orthorhombic hafnium oxide (space group Pca21, orthorhombic), Zr–Ta defect pair (Zr_Hf–Ta_Hf), charge -1, spin 1, about C1 symmetry, nucleus: O with 2 Hf at 2.11 to 2.15 Å, 1 Ta at 2.18 Å and 1 Zr at 2.24 Å, 2.18 Å from the atom with the most spin; HSE06 (remark: the electron may be partly the host's own); isotropic ¹⁷O hyperfine coupling a: 0.43 MHz; axial ¹⁷O hyperfine coupling b (A∥ = a + 2b): 2.29 MHz; quadrupole coupling eQVzz/h of ¹⁷O: -1.70 MHz; field-gradient asymmetry η: 0.74; net spin on the atom (in its Voronoi cell): 0.079 electrons; net p spin on the atom (in its PAW sphere): 0.016 electrons